First-principles data

## onefold-coordinated O atom bonded to a single Hf near the interface of amorphous HfO2 on monolayer WS2, 1.4 Å into the amorphous HfO2 from interface 1, total charge 0, reaction: O-H → bare O + H on a nearby anion
r²SCAN+rVV10 + transition-state theory with a kT/h prefactor results
remark: one path at one site in one model; not checked against measurements
log10(k_f/s⁻¹) with zero-point energy correction at 125 °C: 4.9
log10(k_f/s⁻¹) with zero-point energy correction at 400 °C: 8.4

## Ge DB backed by three Ge atoms near the Ge(001)/Al2O3 interface, 0.6 Å into the Ge from interface 2, the lower (001) face of Ge against Al2O3, total charge 0, reaction: among the atoms of Ge• + HCl, a step that breaks O-Al, Al-Cl, O-H and Al-Cl and forms Ge-Cl, Ge-H and Al-O
RPBE results
remark: one path at one site in one model; a more direct path may be much lower; more than one step, with one saddle converged; not checked against measurements
forward energy barrier: 2.73 eV
E_a,rev: 0.77 eV

## gallium dangling bond back-bonded to three arsenic atoms near the interface of Al2O3 with the (110) surface of In0.5Ga0.5As, 1.2 Å into the In0.5Ga0.5As from interface 1, the upper (110) face of In0.5Ga0.5As against Al2O3, total charge 0, reaction: Ga• + NH3 → Ga-NH2 + H
r²SCAN + harmonic transition-state theory results
remark: one path at one site in one model; the released atom ends up bonded, not free; only H's modes are counted; no tunnelling; not checked against measurements
ratio of forward rate constants for H and D, k_f(H)/k_f(D), at 125 °C: 5.4
ratio of forward rate constants for H and D, k_f(H)/k_f(D), at 400 °C: 2.8
kinetic isotope effect on the reverse rate constant, k_H/k_D, at 125 °C: 2.2
kinetic isotope effect on the reverse rate constant, k_H/k_D, at 400 °C: 1.7

## nitrided SiO2 on the polar faces of 4H-SiC, Si atom (bonded to 4 O at 1.57 to 1.79 Å; 2.8 Å from the defect's centre; 5.0 Å into the amorphous SiO2 from the interface at the C face (000-1) of 4H-SiC) at an O vacancy (charge +2; 2.3 Å into the amorphous SiO2 from the interface at the C face (000-1) of 4H-SiC) in a stack
PBEsol ΔSCF on HSE06 geometries results
remark: atoms' shifts narrowly missed their lab check; one small model of the interface; the frozen core made Si's shifts 12% too large in test molecules; includes this model's interface dipole; not converged with the cell's size
ΔBE(Si 2p) vs. the interior average of defect-free 4H-SiC: 4.30 eV
Si 2p ΔBE (initial-state part, ref. mean BE inside 4H-SiC without the defect): 2.76 eV